DFT results

Mg17In10O28(O2)4 in Cm
functional: r2SCAN meta-GGA
crystallographic density D$_{x}$: 5.03 g/cm^3
atomization energy per atom: 4.72 eV atom⁻¹